First-principles data

BEEF-vdW predicts that Co2ZrSi2 [I4/mmm] has a density of states within about 0.4 eV of the Fermi level of 0.585 states/eV per atom.
MS-B86bl predicts that TiNbC [P3m1] (1 + 1 superlattice) has a density of states within about 0.4 eV of the Fermi level of 0.769 states/eV per atom.